DFT results

Within r2SCAN+rVV10, RbIrF6 (rubidium hexafluoroiridate(V)) in R-3m, No. 166 is found to have an enthalpy of formation of -2.16 eV/atom.
Li2AgAs in P6_3/mmc, No. 194 was studied in r2SCAN+SOC, where its enthalpy of formation equals -0.55 eV/atom.
Within hybrid DFT (HSE06), Ni2Zn2Ge in P-3m1, No. 164 is found to have an enthalpy of formation of -0.25 eV/atom.
Within DFT (PBEsol), ordered BeSnP1.5Sb0.5 in C2, No. 5 is found to have an enthalpy of formation of -0.14 eV/atom.
Within optB88-vdW, Li3SbS4 in P-43m is found to have an enthalpy of formation of -0.98 eV/atom.
TaW4 in R-3m, No. 166 was studied in RPA@r2SCAN, where its enthalpy of formation equals -0.06 eV/atom.
Tl2SbBi in I-42d, No. 122 was studied in PET-MAD-S 1.6 (machine-learned potential), where its enthalpy of formation equals 0.12 eV/atom.
Within DFT (PBEsol), NaCd2GaSe3S in Cm, No. 8 is found to have an enthalpy of formation of -0.71 eV/atom.
Within hybrid DFT (HSE06), Sr2Zn3NiSi4N2 in C222, No. 21 is found to have an enthalpy of formation of -0.46 eV/atom.
Hf6VMoSi4 in C2/m, No. 12 was studied in MS0, where its enthalpy of formation equals -0.38 eV/atom.
Within DFT (PBEsol), ordered Ga0.5Al0.5As0.5Sb0.5 in R3m, No. 160 is found to have an enthalpy of formation of -0.21 eV/atom.
Within DFT-LDA, Sr2CaSb2 in Cmc2_1, No. 36 (remark: doubtful: it includes the strain energy of another functional's geometry) is found to have an enthalpy of formation of -1.05 eV/atom.